compound; space group; case; functional; result; experimental value
HfZr₂B₆; P6/mmm, no. 191; -; DFT-r2SCAN; "density ρ 7.74 g/cm^3; energy above the convex hull of competing phases 1 meV per atom; cohesive energy of the solid 7.16 eV atom⁻¹; DOS at the Fermi level 0.08 per eV per atom"; -
CuAlSe₂; P-42c, no. 112; -; DD-r²SCANH with spin-orbit coupling; theoretical band-gap energy 2.27 eV; CuAlSe2 (chalcopyrite, I-42d): band gap 2.67 eV
LuFe₂Ge₂; I4/mmm, no. 139; -; DFT-r2SCAN; magnetic moment per atom 1.05 μ_B/atom; -
Zn₂V₂O₇; P-31m, no. 162; -; r²SCAN+rVV10; formation enthalpy -2.24 eV atom⁻¹; -
Co3P; Pnma; -; DFT-r2SCAN; "density ρ 7.99 g/cm^3; energy above the convex hull of competing phases 166 meV per atom; cohesive energy of the solid 4.57 eV atom⁻¹; DOS at the Fermi level 0.76 per eV per atom"; -
W₄MoGaB₂; I4/mcm, no. 140; -; DFT-r2SCAN; bulk modulus 298 GPa; -
Zr₃V₂Si₃B; P6₃/mcm, no. 193; -; a learned potential, which relaxed it where DFT didn't; "equilibrium volume predicted by a machine-learned interatomic potential 15.07 Å^3/atom; formation energy (MLIP relaxation, no DFT) -0.781 eV atom⁻¹; energy above the convex hull after relaxation with a machine-learned potential alone 89 meV per atom"; -
ZrFe₃B₂; P6/mmm, no. 191; -; DFT-PBE; theoretical band-gap energy 0.00 eV; -
Ba₅Mn₂Te₂F₁₀; R-3m, no. 166; -; DFT-r2SCAN; "density ρ 4.79 g/cm^3; energy above the convex hull of competing phases 34 meV per atom; cohesive energy of the solid 4.97 eV atom⁻¹"; -
ordered Cs₀.₅Rb₀.₅AgH₂; I-4, no. 82; -; DFT-r2SCAN; theoretical Eg^dir 2.73 eV; -
Mg₃Mn₅O₁₂; P1, no. 1; -; DFT-PBE; formation enthalpy -2.01 eV atom⁻¹; -
Hf₂Zr₂Zn₃; I4/mmm, no. 139; -; DFT-r2SCAN; "density ρ 9.26 g/cm^3; energy above the convex hull of competing phases 2 meV per atom; cohesive energy of the solid 4.34 eV atom⁻¹; DOS at the Fermi level 0.44 per eV per atom"; -
Ho3NiPt2Sn3; P-62m; -; DFT-PBE; "density ρ 11.39 g/cm^3; energy above the convex hull of competing phases -29 meV per atom; DOS at the Fermi level 0.32 per eV per atom"; -
RbSb; P3₁21, no. 152; -; DFT-HSE06; theoretical band-gap energy 1.40 eV; RbSb (P212121): band gap 0.88 eV
WOCl₂; I4₁/amd, no. 141; -; DFT-r2SCAN; cell volume per atom 23.5 Å^3/atom; -
CsCuF₃; I4/mcm, no. 140; transition: Néel; PBE+U linear response, Monte Carlo; Néel point calculated by the linear-response method 70 K; -
TlCdF₃ fluoroperovskite; Pm-3m, no. 221; -; DFT-r2SCAN; theoretical band-gap energy 4.29 eV; -
K₂CoO₂; Pnma, no. 62; -; r²SCAN+rVV10; theoretical band-gap energy 1.55 eV; -
hematite (Fe₂O₃); -; -; r²SCAN+U; "density ρ 5.23 g/cm^3; energy above the convex hull of competing phases -115 meV per atom"; density 5200 kg/m³ (hematite, 293 K)
LiMgVF₇; C2, no. 5; element: Li; r²SCAN+U; theoretical band gap after complete Li removal 1.60 eV; -
Sr3Fe2O5Br2; I4/mmm; -; DFT-r2SCAN; formation enthalpy -2.42 eV atom⁻¹; -
RhTeI; C2/m, no. 12; -; G0W0 with spin-orbit coupling; theoretical band-gap energy 1.03 eV; -
PbF₂; P4₂/mnm, no. 136; -; DFT-PBE; "density ρ 6.38 g/cm^3; energy above the convex hull of competing phases 48 meV per atom; cohesive energy of the solid 4.08 eV atom⁻¹"; PbF2 (phase not stated): density 8.24 g/cm³ (293 K, one of two values), cohesive energy 244.2 kcal/mol (experimental atomization energy per formula unit)
ZnAl7; Fm-3m; -; DFT-PBEsol; cell volume per atom 15.9 Å^3/atom; -
Hf₂Al₃Ge₃; P-4m2, no. 115; -; DFT-r2SCAN; formation enthalpy -0.33 eV atom⁻¹; -
Ni₃BeB₂; C2/m, no. 12; -; DFT-PBE; formation enthalpy -0.31 eV atom⁻¹; -
NaFe₂As₂; I4/mmm, no. 139; -; DFT-PBE; magnetic moment per atom 0.00 μ_B/atom; -
hexagonal KLaF₄; P-6, no. 174; -; DFT-HSE06; theoretical Eg^dir 9.29 eV; -
Li₂BC₃; P6/mmm, no. 191; -; DFT-PBE; magnetic moment per atom 0.00 μ_B/atom; -
Li₂SrGeO₄; I-42m, no. 121; -; DFT-HSE06; formation enthalpy -2.31 eV atom⁻¹; -
Li3Zn; Fm-3m; -; DFT-PBE; "density ρ 2.18 g/cm^3; energy above the convex hull of competing phases 5 meV per atom; cohesive energy of the solid 1.59 eV atom⁻¹; DOS at the Fermi level 0.46 per eV per atom"; -
LiOsO2F2; P-421m; -; DFT-r2SCAN; "density ρ 6.88 g/cm^3; cohesive energy of the solid 4.84 eV atom⁻¹"; -